{"compound": "W2Ru3Ir3", "space_group": "Pm, monoclinic", "method": "DFT-HSE06", "density of states within about 0.4 eV of the Fermi energy [states/eV per atom]": 0.321}
{"compound": "W2P3", "space_group": "C2/m, monoclinic", "system": "Se incorporated on the P sublattice (SeP) (site 1 of 3), 1/18 substitution", "method": "rev-vdW-DF2", "density of states within about 0.4 eV of the Fermi energy [states/eV per atom]": 0.363}
{"compound": "Ru6IrAg", "space_group": "P4/mmm", "system": "neutral Ir vacancy, 32-atom cell", "method": "DFT (LDA)", "density of states within about 0.4 eV of the Fermi energy [states/eV per atom]": 1.349}
{"compound": "Pt4NiCuAl9", "space_group": "Cm, monoclinic", "system": "neutral Al monovacancy (VAl) (site 8 of 9), calculated in a cell of 45 atoms", "method": "DFT-PBEsol", "density of states within about 0.4 eV of the Fermi energy [states/eV per atom]": 0.448}
{"compound": "HfVS2Se2", "space_group": "Cm, monoclinic", "system": "neutral S monovacancy (v_S) (next to 2 Hf and 1 V), calculated in a cell of 36 atoms", "method": "r²SCAN+D3(BJ)", "density of states within about 0.4 eV of the Fermi energy [states/eV per atom]": 0.301, "spin polarization P close to the Fermi level [%]": 90.85, "net magnetic moment of the simulation cell (spin only) [μB]": 8, "largest on-site spin moment [μB]": 1.573}
{"compound": "Ti4SiC2Sb", "space_group": "P-6m2, hexagonal", "method": "DFT (LDA)", "density of states within about 0.4 eV of the Fermi energy [states/eV per atom]": 0.539}
{"compound": "Zr3PdZn2", "space_group": "P4/mmm, tetragonal", "method": "DFT (LDA)", "density of states within about 0.4 eV of the Fermi energy [states/eV per atom]": 0.799}
{"compound": "CaTa2NbO8", "space_group": "Cm, monoclinic", "method": "DFT-PBEsol", "density of states within about 0.4 eV of the Fermi energy [states/eV per atom]": 0.279, "E_mix (ref. CaNb3O8 and CaTa3O8, both Cm) [meV atom⁻¹]": -6.743}
{"compound": "NiB (nickel monoboride)", "space_group": "Cmcm, orthorhombic", "system": "Li incorporated on the Ni sublattice (LiNi), 1/12 substitution", "method": "DFT-PBEsol", "density of states within about 0.4 eV of the Fermi energy [states/eV per atom]": 0.321}
{"compound": "WPdNi6", "space_group": "P4/mmm, tetragonal", "method": "optB88-vdW", "density of states within about 0.4 eV of the Fermi energy [states/eV per atom]": 1.053}
{"compound": "Sc2NbSi2", "space_group": "P4/mbm, tetragonal", "system": "Zr incorporated on the Sc sublattice (ZrSc), 1/12 substitution", "method": "DFT-r2SCAN", "density of states within about 0.4 eV of the Fermi energy [states/eV per atom]": 0.731}
{"compound": "BaAuZn2Ge", "space_group": "I4mm, tetragonal", "system": "In incorporated on the Au sublattice (InAu), 1/5 substitution", "method": "DFT-HSE06", "density of states within about 0.4 eV of the Fermi energy [states/eV per atom]": 0.306}